First-principles data

BaMg2F6 in #12 was studied in a learned potential, on slabs that it relaxed and DFT didn't, where its area-weighted surface energy of the Wulff shape (MLIP-relaxed slabs, no DFT relaxation) equals 0.52 J m⁻², its Wulff area fraction of the main facet family from slabs relaxed with a machine-learning potential but not with DFT equals 49 %, its equilibrium crystal shape (ECS) flatness (slabs relaxed by ML potential, not DFT) equals 1.18, its elongation of the equilibrium crystal shape from slabs relaxed with a machine-learned potential rather than DFT equals 1.38 and its ECS sphericity from MLFF-relaxed slabs without DFT relaxation equals 0.88.

Within r2SCAN+rVV10, CaPt2Ge2 (001) in #129 is found to have a surface formation energy of 1.4 J m⁻².

Within DFT-r2SCAN, RbTmO2 in #166 is found to have a density ρ of 7.26 g/cm^3 and a decomposition energy (negative if stable) of -102 meV per atom.

Pd3Ga4 in #166 was studied in DFT-r2SCAN, where its average volume per atom equals 16 A^3/atom.

RuAsTe in P21/c was studied in r2SCAN+rVV10, where its average volume per atom equals 20 A^3/atom.

CaY2S4 in #227 was studied in DFT-r2SCAN, where its density ρ equals 3.04 g/cm^3, its decomposition energy (negative if stable) equals 43 meV per atom and its cohesive energy (E_coh) equals 5.54 eV atom⁻¹. In experiments on CaY2S4 (Yb3S4 type, Pnma), the density is 3.48 g/cm³ (low-temperature modification, X-ray).

BaNiGa3 (103) in #107 (non-spin-polarized) was studied in DFT-r2SCAN, where its surface formation energy equals 0.8 J m⁻².

LiAlPH (0001) in #156 was studied in r2SCAN+rVV10 (remark: perhaps lowered by a distortion), where its surface formation energy equals 0.6 J m⁻².

Within DFT-r2SCAN, Si53Se in #216 is found to have a magnetization M of 0.0 μ_B/atom.

Cu3Zn2S4 in #6 was studied in DFT-PBEsol, where its average volume per atom equals 17 A^3/atom.

Within r2SCAN+rVV10, WSiAs in #12 is found to have an average volume per atom of 16 A^3/atom.

Within DFT-r2SCAN, VNiPt7 in #149 is found to have an E_form of -0.3 eV atom⁻¹.

TiC/HfO2 (1.8 nm)/SiO2 (0.7 nm) with 1 Al in the cap plane and 2 N in the oxygen plane was studied in our DFT code (PBE), where its VT equals -0.0676 V, its metal gate EWF equals 4.14 eV and its interfacial separation energy equals 7.75 J m⁻².

Within DFT-r2SCAN, the (111) surface of Pd2ZrSn in Fm-3m is found to have a surface formation energy of 1.4 J m⁻².

Within DFT-r2SCAN, Mg3IrPd2 in #65 is found to have a density ρ of 8.67 g/cm^3, a decomposition energy (negative if stable) of -4 meV per atom, a cohesive energy (E_coh) of 4.03 eV atom⁻¹ and a density of states at the Fermi level of 0.20 per eV per atom.

Ca3Al2P4 in #15 was studied in DFT-HSE06, where its theoretical Eg (direct) equals 1.93 eV.

CsLa2Au2Si4 in #187 (non-spin-polarized) was studied in DFT-PBE, where its E_form equals -0.5 eV atom⁻¹.

Mg2GaB3 in #164 was studied in DFT-r2SCAN, where its E_form equals -0.2 eV atom⁻¹.

LiCrGeO4 in #26 was studied in r2SCAN+U, where its theoretical E_gap equals 3.4 eV.

Zn2HfTiN4 in #8 was studied in HSE06+D3, where its theoretical E_gap equals 2.6 eV.

CsPt4Ge4 in #87 was studied in DFT-PBE, where its theoretical E_gap equals 0.0 eV.

Within DFT-r2SCAN, Rh2PtCu in #160 (remark: the magnetic order is undecided) is found to have a magnetization M of 0.0 μ_B/atom.

Within DFT-r2SCAN, SmRh6Ge4 in P-6m2 is found to have an E_form of -0.8 eV atom⁻¹.

SrPtAl2 (010) in #63 was studied in DFT-r2SCAN, where its work function equals 2.3 eV.

Within r2SCAN+rVV10, K2Yb5Si12 (001) in #115 is found to have a work function of 1.9 eV.

KBa2AlTe4 in #121 was studied in r2SCAN+rVV10, where its E_form equals -1.5 eV atom⁻¹.

Within r2SCAN+rVV10, Sn2TeO7 in #20 is found to have a theoretical E_gap of 1.3 eV.

Within our DFT code (PBEsol), Si: the Si(001) surface with 2 As, 1 P and 1 H added, structure f4c038 is found to have an E − E_start of -0.59 eV.

H|Ge1Si1|Cl at −1% strain with 15×10¹² holes per cm² was studied in VASP (PBE, rigid bands), where its Stark shift ΔEg equals 23 meV.

Within DFT-r2SCAN, La3Au4Ge4 (107) in #71 (remark: on (107), nearest to Au and Ge) is found to have an EFS(H2 dissociation, adjacent fragments, r²SCAN) of -0.53 eV.

CaMgGa2C6 in #183 was studied in DFT-r2SCAN, where its density ρ equals 3.52 g/cm^3, its decomposition energy (negative if stable) equals 63 meV per atom, its cohesive energy (E_coh) equals 5.63 eV atom⁻¹ and its density of states at the Fermi level equals 0.20 per eV per atom.

Within DFT-r2SCAN, PuNi3-type YIr3 is found to have an E_form of -0.6 eV atom⁻¹.